[DFT (PBEsol)] YCuOSe (space group P4/nmm, No. 129), at 5 GPa: computed min. direct gap = 1.555 eV; vs experiment: YCuOSe (tetragonal, P4/nmm) at ambient pressure: optical gap = 2.58 eV (powder, direct, diffuse reflection)
[DFT (PBEsol)] BaAgSn intermetallic (space group Imm2, No. 44): DOS within ~0.2 eV of EF = 0.394 states/eV per atom, Hill-averaged shear modulus GH = 23.95 GPa, Hill Young's modulus EH = 60.79 GPa, direction-averaged Drude plasma frequency = 2.092 eV, directionally averaged resistivity–mean free path product = 50.43 10⁻¹⁶ Ω m², VRH Poisson's ratio = 0.269
[r2SCAN meta-GGA] rocksaline MgMoN₂, +4.5% biaxial strain in the (10-10) plane, other dimensions held: elastic strain energy = 70.08 meV/atom, avg. in-plane stress (+ = tension) = 23.22 GPa
[DFT-LDA] strontium zirconium titanium oxide Sr₂ZrTiO₆ (space group Pm, No. 6): computed bandgap = 3.73 eV
[HISS+SOC] Ta6Te3S (space group Amm2), -2% uniaxial strain along [010]: DOS within ~0.2 eV of EF = 0.421 states/eV per atom
[BEEF-vdW] dizirconium carbide (space group P-3m1, No. 164): softest optical mode frequency at q = 0 (negative if unstable) = 167.9 cm⁻¹
[r2SCAN meta-GGA] vanadium tantalum carbide V₂TaC₂ (space group C2/c, No. 15): ΔHf = -0.62 eV/atom
[DFT (PBEsol)] SmIr2Ge2 (space group I4/mmm) (remark: without LO-TO splitting): highest-frequency Γ mode without LO–TO splitting = 275 cm⁻¹
[GFN1-xTB (tight binding)] TiSi₆C₇ (space group R3m, No. 160): harmonic mean of the directional hole effective masses = 1.415 mₑ
[HSE06 hybrid DFT] NiCu (space group Amm2) (remark: doubtful): ΔHf = 0.00 eV/atom
[DFT (PBEsol)] RbNaTeBr₄Cl₂ (space group C2, No. 5): electron band mass = 1.39 mₑ
[r2SCAN meta-GGA] löllingite (iron diarsenide), at 4 GPa: bulk modulus B0 = 170 GPa
[PET-OMAD-S (machine-learned potential)] InAlPAs (space group P-4m2, No. 115): Hill-averaged shear modulus GH = 32.25 GPa, Hill Young's modulus EH = 83.44 GPa, single-crystal elastic constant C11 = 119.4 GPa, single-crystal elastic constant C12 = 31.15 GPa, single-crystal elastic constant C13 = 52.67 GPa, single-crystal elastic constant C33 = 94.21 GPa
[BEEF-vdW] silver indium ditelluride (space group C2/m, No. 12): DOS within ~0.4 eV of EF = 0.528 states/eV per atom
[r2SCAN meta-GGA] KAlSe2 (space group C2) (remark: doubtful): harmonic mean of the directional hole effective masses = 2.083 mₑ
[DFT (PBEsol)] aluminum orthoniobate (space group I-4m2, No. 119), started as I-4m2: Debye temperature (elastic) = 572.6 K
[SevenNet-0 (machine-learned potential)] Ni₂Al intermetallic (space group Fd-3m, No. 227) (remark: without LO-TO splitting): highest-frequency Γ mode without LO–TO splitting = 392 cm⁻¹
[DFT (PBEsol)] calcium yttrium selenide CaYSe₂ (space group R-3m, No. 166) (remark: without LO-TO splitting): highest-frequency Γ mode without LO–TO splitting = 217 cm⁻¹
[r²SCAN+rVV10] InSbGeSe4 (space group R3m): computed bandgap = 0.76 eV
[r²SCAN+D3(BJ)-ATM] B₃AlN₃As (space group Cm, No. 8): volume per atom = 8.8 Å3/atom
[DFT (PBEsol)] Cd₂SSe (space group P-4m2, No. 115) (remark: without LO-TO splitting): highest-frequency Γ mode without LO–TO splitting = 275 cm⁻¹
[r2SCAN meta-GGA] InGa₄N₂As₃ (space group R3m, No. 160), at 1.5 GPa (remark: without LO-TO splitting): highest-frequency Γ mode without LO–TO splitting = 624 cm⁻¹
[DFT (PBEsol)] CuAlF6 (space group R-3): bulk modulus B0 = 50 GPa
[PBEsol+SOC] TaCo3S4 (space group P-43m) (remark: not the ground state): magnetic moment = 0.75 Bohr magnetons per atom
[DFT-LDA] Ga₃AlSbAs₃ (space group Pmm2, No. 25) (remark: doubtful): electron band mass = 0.04 mₑ
[mTASK] barium hydride nitride (space group P-3m1, No. 164): computed bandgap = 2.87 eV
[DFT (PBEsol)] HfTi₂Sn intermetallic (space group Pmmm, No. 47): bulk modulus B0 = 117 GPa
[DFT (PBEsol)] TiV₂CN₂ (space group I4mm, No. 107): bulk modulus B0 = 312 GPa
[r2SCAN meta-GGA] magnesium cadmium sulfide MgCdS₂ (space group R3m, No. 160): volume per atom = 24.0 Å3/atom
[PET-OMat-S+D3(BJ) (machine-learned potential)] CsBaIrH6 (space group F-43m): ΔHf = -0.51 eV/atom
[HSE06 hybrid DFT] ZnAl₂SeTe₃ (space group P1, No. 1), -1.5% uniaxial strain along [001]: computed bandgap = 2.46 eV
[DFT (PBEsol)] YScCd intermetallic (space group I4mm, No. 107) (remark: doubtful): electrical resistivity at 300 K = 133.5 micro-ohm cm